r2SCAN+rVV10 run on palladium cluster (n = 2) on a bare AlN(10-10) substrate, lowest total energy among the structures sampled, no cluster-surface reaction (remark: this method missed its lab check) finished: binding energy per atom relative to isolated adatoms (positive = bound) = 0.19 eV, ΔE for detaching one adatom to infinite separation on the surface = 0.37 eV, binding energy per atom relative to free atoms (positive = bound) = 3.24 eV
r2SCAN+rVV10 run on a 6-atom Al cluster on Co(0001), lowest form found, unreacted with the surface (remark: this method missed its lab check; a larger cell may hold a lower, longer shape) finished: binding energy per atom relative to isolated adatoms (positive = bound) = 0.27 eV, energy per metal atom referenced to the bulk phase of the metal = -0.46 eV, binding energy per atom relative to free atoms (positive = bound) = 4.19 eV, splitting energy into 4-atom + 2-atom adsorbed clusters = 0.93 eV, splitting energy into 3-atom + 3-atom adsorbed clusters = 0.55 eV
GGA-PBEsol run on a 5-atom Ir cluster on β-Si3N4(10-10) with 4.5 NH2 and 4.5 NH per nm², lowest form found, unreacted with the surface (remark: the same calculation in r2SCAN+rVV10 missed its lab check; an atom lies within the surface; may include a change of the surface itself; rests on an intact structure that is metastable against reacting with the surface) finished: binding energy per atom relative to isolated adatoms (positive = bound) = 1.92 eV, ΔE for detaching one adatom to infinite separation on the surface = 2.02 eV
GGA-PBEsol run on palladium cluster (n = 3) on a bare GaN(10-10) substrate, lowest total energy among the structures sampled, no cluster-surface reaction (remark: the same calculation in r2SCAN+rVV10 missed its lab check) finished: binding energy per atom relative to isolated adatoms (positive = bound) = 0.35 eV, ΔE for detaching one adatom to infinite separation on the surface = 0.63 eV, energy per metal atom referenced to the bulk phase of the metal = 1.22 eV, binding energy per atom relative to free atoms (positive = bound) = 3.23 eV